Calculated properties

Task: estimate the r²SCAN+rVV10//rev-vdW-DF2 result for Al(N(CH3)2)(CH3) adsorbed on Mo(321) (remark: the same calculation in rev-vdW-DF2 missed its lab check).
Answer: formation energy (against Al(s), CH4(g), NH3(g) and H2(g)) -0.41 eV